As measured, NiSi (Pnma) has a Young's modulus of 132 GPa (average for polycrystalline thin film). At the DFT (r2SCAN) level, NiSi in No. 191 shows a modulus of rigidity (G) of 102 GPa and a tensile modulus of 257 GPa.

According to DFT (r2SCAN), La₄Ru₁₂Rh₃SbAs₄₈ in No. 148 has a modulus of rigidity (G) of 82 GPa and a tensile modulus of 202 GPa.

Experiment gives GeSe2 (amorphous) a shear modulus of 10 GPa and a Young's modulus of 27.5 GPa. At the r2SCAN+rVV10 level, GeSe₂ in No. 137 shows a modulus of rigidity (G) of 14 GPa and a tensile modulus of 35 GPa.

At the DFT (r2SCAN) level, Sc₄Sb₂O in No. 139 shows a modulus of rigidity (G) of 43 GPa and a tensile modulus of 111 GPa.

According to DFT (r2SCAN), La₂AuSi₂ in No. 12 has a modulus of rigidity (G) of 44 GPa and a tensile modulus of 110 GPa.

According to r2SCAN+D4, HfPo2 in P63mc has a modulus of rigidity (G) of 13 GPa and a tensile modulus of 33 GPa.

At the DFT (r2SCAN) level, Zn5OS4 in Cmc21 shows a modulus of rigidity (G) of 35 GPa and a tensile modulus of 93 GPa.

According to DFT (r2SCAN), V4Au2C3 in P-3m1 has a modulus of rigidity (G) of 92 GPa and a tensile modulus of 243 GPa.

According to DFT (r2SCAN), ScHf₂NbCo₈ in No. 160 has a modulus of rigidity (G) of 80 GPa and a tensile modulus of 209 GPa.

At the r2SCAN+rVV10 level, Mg₂ZnBeTe₄ in No. 82 shows a modulus of rigidity (G) of 20 GPa and a tensile modulus of 53 GPa.

At the r2SCAN+rVV10 level, Sr₅Te₂S₃ in No. 164 shows a modulus of rigidity (G) of 30 GPa and a tensile modulus of 73 GPa.

At the r2SCAN+rVV10 level, NaHf₄Cu₂Si₄P₂Se₂Cl in No. 139 shows a modulus of rigidity (G) of 46 GPa and a tensile modulus of 116 GPa.

At the DFT (r2SCAN) level, Na₂TiTeO₆ in No. 146 shows a modulus of rigidity (G) of 44 GPa and a tensile modulus of 112 GPa.

According to r2SCAN+U, V3As2O9 in P4bm has a modulus of rigidity (G) of 32 GPa and a tensile modulus of 77 GPa.

As measured, Si2ON2 (Cmc21) has a shear modulus of 92 GPa (ceramic, hot-pressed) and a Young's modulus of 220 GPa (ceramic, hot-pressed). According to DFT (r2SCAN), sinoite (Si₂ON₂) has a modulus of rigidity (G) of 102 GPa and a tensile modulus of 244 GPa.

At the DFT (r2SCAN) level, Zr₂Fe₃Al in No. 166 shows a modulus of rigidity (G) of 73 GPa and a tensile modulus of 185 GPa.

At the r2SCAN+rVV10 level, zincblende MgTe shows a modulus of rigidity (G) of 13 GPa and a tensile modulus of 36 GPa.

At the DFT (PBEsol) level, Y₃Sb in No. 86 shows a modulus of rigidity (G) of 31 GPa and a tensile modulus of 79 GPa.

At the DFT (r2SCAN) level, CaSiTeO₆ in No. 182 shows a modulus of rigidity (G) of 62 GPa and a tensile modulus of 160 GPa.

At the r2SCAN+rVV10 level, CsK₂In₂AlSe₆ in No. 108 shows a modulus of rigidity (G) of 15 GPa and a tensile modulus of 39 GPa.

According to r2SCAN+rVV10, Tl₄Y₇UCl₂₈ in No. 1 has a modulus of rigidity (G) of 7 GPa and a tensile modulus of 20 GPa.

According to r2SCAN+rVV10, Ge₁₇Te₂ in No. 166 has a modulus of rigidity (G) of 45 GPa and a tensile modulus of 110 GPa.

According to DFT (r2SCAN), V₃O₇ in No. 129 has a modulus of rigidity (G) of 70 GPa and a tensile modulus of 185 GPa.

According to r2SCAN+rVV10, InRh₁₂Sb₁₀Se₁₃ in No. 143 has a modulus of rigidity (G) of 70 GPa and a tensile modulus of 177 GPa.